Simulation summary

CuZnP2O7 in C2/c was studied in BEEF-vdW, where its net moment equals 0.09 μB/atom. A sheet of VTe2 in R3m (3 layers) was studied in vdW-DF2, where its net moment equals 0.32 μB/atom. Pu₂ZnGa₃ in R-3m was studied in LDA, where its net moment equals 1.77 μB/atom. The (11-20) surface of Co₃Al₄ in R3m (film thickness 5.4 Å) was studied in r2SCAN, where its net moment equals 0.70 μB/atom. Within HSE03, Mn2Fe4CoNi5 in Pmm2 is found to have a net moment of 2.01 μB/atom. MgLa2FeSe3S3 in R3 was studied in HSE06, where its net moment equals 0.06 μB/atom. The (110) surface of Cr₄Rh₄Ni₅ in I4/m (film thickness 19.4 Å) was studied in PBEsol (remark: doubtful), where its net moment equals 0.15 μB/atom. The (110) surface of Sc₂ZrCo₃ in P4/mmm (film thickness 8.8 Å) was studied in PBEsol, where its net moment equals 0.00 μB/atom. Mn₄AlSnC₂ in P-6m2 was studied in r2SCAN (remark: not the ground state), where its net moment equals 1.26 μB/atom. The (110) surface of Hf₃MnN in Cmcm (film thickness 12.4 Å) was studied in r2SCAN (remark: doubtful), where its net moment equals 0.34 μB/atom. CdI2-type CoBr₂ was studied in mTASK, where its net moment equals 1.00 μB/atom. Within TM, Ba2SrFe2PbO9 in P-3m1 is found to have a net moment of 0.53 μB/atom.